Computed values

GGA-PBEsol gives ZrVW (Imma) a volume per atom of 17.0 Å³/atom.
r2SCAN+D3(BJ)-ATM predicts that LaScIn2N4 (C2/m) has a volume per atom of 13.8 Å³/atom.
Stillinger-Weber (force field) predicts that Cd4Hg2Se2TeS3 (C2) has a volume per atom of 27.3 Å³/atom.
GGA-PBEsol gives TaHf2MoCo2 (Fmm2) a volume per atom of 15.5 Å³/atom.
SCAN gives ordered Ga0.125Al0.875N (P3m1) a volume per atom of 10.5 Å³/atom.
AM05 predicts that ordered Cd0.75Zn0.25Se (P-43m) has a volume per atom of 27.0 Å³/atom.
SevenNet-l3i5 (machine-learned potential) predicts that Mg3Sc2 (R-3m) has a volume per atom of 23.8 Å³/atom.
GGA-PBEsol gives In3GaAlAs5 (Imm2) a volume per atom of 25.9 Å³/atom.
PBE0-1/3+SOC gives Li3H2F (Immm) a volume per atom of 8.0 Å³/atom.
PET-OMAD-S (machine-learned potential) predicts that W2N (P6_3/mmc) ((0001) biaxial strain, ε = +0.8%) has a volume per atom of 12.1 Å³/atom.
DFT-LDA gives VCr3B2 (Fmm2) a volume per atom of 9.1 Å³/atom.
r²SCAN predicts that ordered Ge0.5Si2.5C (Pmm2) (uniaxially strained by +1.2% along [100]) has a volume per atom of 15.0 Å³/atom.
r2SCAN+SOC predicts that TiZr2Al (I4/mmm) has a volume per atom of 19.7 Å³/atom.
r²SCAN predicts that La2Zn2GeSn (Amm2) has a volume per atom of 24.8 Å³/atom.
GGA-PBEsol gives Au3Al2 (I4/mmm) a volume per atom of 16.3 Å³/atom.
r2SCAN+rVV10 gives MnNi5 (Cmmm) a volume per atom of 10.8 Å³/atom.